Task: estimate the r²SCAN result for the (110) facet of Pt5 Ti3 (No. 123) (7.0 Å thick layer).
Answer: specific surface energy 1.57 J/m^2

Task: estimate the r²SCAN result for the (001) facet of rock-salt thorium(IV) carbide (10.6 Å thick layer).
Answer: specific surface energy 0.86 J/m^2

Q: What does GGA-PBEsol give for the (10-10) facet of Si1 Ti5 (No. 155) (4.3 Å thick layer)?
A: The specific surface energy is 2.02 J/m^2.

Task: estimate the vdW-DF-cx result for the (010) facet of Ca1 Cu1 La1 Ni1 (No. 38) (5.9 Å thick layer) (remark: doubtful: it includes the strain energy of another functional's geometry).
Answer: specific surface energy 1.36 J/m^2